{"compound": "monoclinic HfO2", "system": "substitutional technetium on the hafnium site, spin magnetic moments of 0 and 1 μB in charge states +3 and +2, respectively", "method": "HSE06", "remark": "the host also self-traps holes; such barriers missed their lab check, and real ones can be far lower", "classical capture barrier from the configuration-coordinate curves (hole capture at charge +2) [eV]": 0.05, "Marcus capture barrier (hole capture at charge +2) [eV]": 0.06}
{"compound": "otherwise H-terminated Si(001)-(2×1)", "system": "reaction Ge2H6(g) → GeH3* + GeH3* (dissociative adsorption) at the two atoms of one dimer (bare Ge and bare Ge), 2.36 nm² cell", "method": "transition-state theory on rev-vdW-DF2//r2SCAN+rVV10", "remark": "r2SCAN+rVV10 missed its lab check on barriers", "log10 of the rate of crossing the barrier in s⁻¹ (from the gas at 1 Torr, per free site, 400 °C)": 0.0, "log10 of the rate of crossing the barrier in s⁻¹ (from the gas at 1 Torr, per free site, 600 °C)": 0.4, "log10 of the rate of crossing the barrier in s⁻¹ (from the gas at 1 Torr, per free site, 800 °C)": 0.6, "log10 of the rate of crossing the barrier in s⁻¹ (from the gas at 1 Torr, per free site, 1000 °C)": 0.8, "log10 of the rate constant of crossing the barrier in s⁻¹ (from the adsorbed state, 400 °C)": 7.7, "log10 of the rate constant of crossing the barrier in s⁻¹ (from the adsorbed state, 600 °C)": 8.7}